DFT results

Q: What does PET-OMAD-S (machine-learned potential) give for ZnBa2TeO6 in Fm-3m (remark: without LO-TO splitting)?
A: The ω_max(Γ) is 663 1/cm.

Task: estimate the MACE-MPA-0 (machine-learned potential) result for SnHfSi2O8 in I-4m2 (remark: without LO-TO splitting).
Answer: ω_max(Γ) 963 1/cm